First-principles data

## quartz (SiO₂) (P3₂21), phosphorus substituting for silicon adjacent to a hydrogen interstitial (P_{Si}–Hᵢ), total spin moment of 0 μB in the +2 charge state and 1 μB in the +1 charge state
HISS results
remark: it has rearranged away from the named sites; one charge is never the lowest (negative U); the pair isn't bound at some charges; one vibration describes it poorly; from an extrapolated curve; such values missed their lab check
Huang–Rhys factor on the q = +1 potential energy surface, starting from the q = +2 structure: 110